Calculated properties

SnGa₃Au₄Ca₂ (C222, no. 21) was studied in BEEF-vdW, where its density of states N(E) averaged over approximately EF ± 0.4 eV equals 0.412 states/eV per atom.

Sn₂Au₃Mg₈ (110) (Cmmm, no. 65) (7.6 Å film) was studied in TM (remark: doubtful: it includes the strain energy of another functional's geometry), where its surface energy per unit area equals 0.7 J/m2.

Zn₈PdCa₃ (100) (C2/m, no. 12) (13.1 Å film) was studied in PBEsol, where its theoretical bandgap energy equals 0.0 eV.

Within PBEsol+SOC, Al₇Co₂Fe₂ (010) (C2/m, no. 12) (3.7 Å film) is found to have a magnetic moment of 0.5 μB/atom.

A sheet of Sn3GeSSe7 (Cm) (1 layer) was studied in HISS, where its theoretical Eg (direct) equals 1.512 eV and its directional harmonic mean hole mass ⟨1/mh*⟩⁻¹ equals 0.330 m_e.

Y7FeI12 (R-3) was studied in PBEsol+DMFT, where its highest long-lived on-site d-electron moment in the paramagnetic (PM) phase equals 0.040 μB and its largest instantaneous d-electron local moment equals 1.665 μB.

A two-dimensional crystal of Sb₃AsS₆ (Pmc2₁, no. 26) (1 layer) was studied in HSE06+D3(BJ), where its theoretical bandgap energy equals 1.6 eV.

Within r²SCAN, a neutral vacant Ca site (Va_Ca) (4-fold site) in Ga₃Cu₈Ca₃ (P1̄, no. 2) (28-atom cell, from the pure elements) (remark: doubtful: it includes the strain energy of another functional's geometry) is found to have an E_f of 2.7 eV.

Within PET-OMat-S (machine-learned potential), a neutral vacant Nb site (Va_Nb) (site 1 of 3) in W₃Nb₅ (P4/mmm, no. 123) (32-atom cell, Nb-rich) is found to have an E_f of 4.8 eV.

A neutral vacant Se site (Va_Se) in PdK₂Se₂ (Immm, no. 71) (35-atom cell, from the pure elements) was studied in AM05 (remark: doubtful: it includes the strain energy of another functional's geometry), where its E_f equals 2.4 eV.

Heusler HfPd2Sn (Fm-3m) was studied in HISS, where its density of states N(E) averaged over approximately EF ± 0.4 eV equals 0.266 states/eV per atom.

SnLa₅Te₄ (100) (I4/m, no. 87) (10.2 Å film) was studied in r²SCAN (remark: doubtful), where its density of states N(E) averaged over approximately EF ± 0.2 eV equals 0.507 states/eV per atom.

Within PET-OMAD-S (machine-learned potential), Al₁₆WMoTa₂Ti₄ (Pm, no. 6) is found to have a formation energy per atom of -0.3 eV per atom.

Within HSE06, Sr₅N₂S₂ (010) (C2/m, no. 12) (7.3 Å film) is found to have a theoretical bandgap energy of 1.4 eV.

Si-site Mn (Mn_Si) in SrSi2-type BaSi₂ (1 in 16) was studied in HISS (remark: doubtful), where its total magnetization of the cell equals 5 μB.

O-site Cl (Cl_O) in corundum-type V₂O₃ (R3̄c, no. 167) (1 in 24) was studied in r²SCAN (remark: doubtful: the cells may be in different spin or electronic states, so their differences needn't come from the stated change), where its density of states N(E) averaged over approximately EF ± 0.4 eV equals 0.489 states/eV per atom, its spin polarisation near the Fermi level equals 58.84 %, its total magnetization of the cell equals 23.05 μB and its highest spin magnetic moment among all atomic sites equals 1.632 μB.